DFT results

Calculations on Hf2 Nb1 O8 Ti1 (Pmmm) with GGA-PBE (remark: doubtful: it includes the strain energy of another functional's geometry) yield a formation energy from the elements of -3.14 eV per atom. Calculations on Ba1 O6 Pb1 S1 (F-43m) with optB86b-vdW yield a DOS within ~0.2 eV of EF of 1.320 states/eV per atom. Calculations on Ti substituting for Sb (site 2 of 3) in BiSb3Te6 (Cm) (1 in 9) with PBE+D3(BJ) yield a total spin moment per cell of 0.999 μB and a largest atomic spin magnetic moment of 0.787 μB. With PET-OMAD-S (machine-learned potential), we obtain for Au1 P3 Zn1 (C2/m) a bulk modulus B of 75 GPa. Calculations on the (010) Nb1 O4 W1 surface (Cmmm) (t_film = 14.1 Å) with GGA-PBEsol yield a surface energy σ of 1.19 J m⁻². With GGA-PBEsol, we obtain for an atomically thin sheet of Pt1 S2 (P-3m1) (number of layers: 3) a calculated lowest direct bandgap of 1.065 eV. Calculations on the (010) surface of SiGeO4 (Cmmm) (12.4 Å film) with GGA-PBE yield an electron affinity χ of 5.70 eV. Calculations on ordered Mg2Sn0.5Ge0.5O2Se2 (Cm) with GGA-PBEsol yield an electron effective mass m* of 0.28 m₀. With GGA-PBEsol, we obtain for BaReO3 (P63/mmc) a DOS within ~0.4 eV of EF of 0.476 states/eV per atom. Calculations on the (10-10) N6 Nb1 Ta5 surface (P-62m) (t_film = 9.0 Å) with GGA-PBE (remark: doubtful: it includes the strain energy of another functional's geometry) yield a surface energy σ of 3.26 J m⁻². With MACE-MPA-0 (machine-learned potential), we obtain for a neutral Nb vacancy in TaNbAl6 (P4/mmm) (32-atom cell, from the pure elements) a formation energy E_f of 2.86 eV. With LAK, we obtain for neutral Se_Pt in Pt1 Se3 Te1 Zr1 (P3m1) (24-atom supercell) (remark: doubtful: the average over energy may be far from the value at the Fermi level itself, and can even change the other way) a DOS within ~0.4 eV of EF of 0.210 states/eV per atom.